Q: What does r²SCAN give for RhCaSbO$_6$ (space group P$\bar{3}$1c)?
A: The 4d orbital population per Rh atom (occupied states) is 6.7, the DOS-weighted average of E − E$_F$ over occupied Rh 4d states is -4.08 eV, the 5s orbital population per Sb atom (occupied states) is 0.7, the DOS-weighted average of E − E$_F$ over occupied Sb 5s states is -8.21 eV, the 5p orbital population per Sb atom (occupied states) is 1.0 and the DOS-weighted average of E − E$_F$ over occupied Sb 5p states is -5.19 eV.